{"compound": "Si (001) (2×1 phase, H-capped elsewhere)", "system": "band of the B-Cl stretch of Cl bonded to B (mixed with the Si-B stretch of B bonded to two Cl and Si; one mode per cell) at the reacting site after the step BCl3(g) → BCl2* + Cl* (at the two atoms of one dimer (bare Si and bare Si)), cell covering 2.4 square nanometres", "method": "r²SCAN+rVV10", "remark": "the product may have lower forms", "harmonic frequency [cm^-1]": 857}